Task: estimate the DFT-r2SCAN result for V3Si on Si(110), with segregated P.
Answer: interface energy 0.53 J/m²